Simulation summary

| Formula | Symmetry | Theory | Remark | Maximum zone-center phonon frequency (no LO-TO splitting) [1/cm] |
|---|---|---|---|---|
| ScAg2Al3 | P6/mmm | DFT-r2SCAN | without LO-TO splitting | 468 |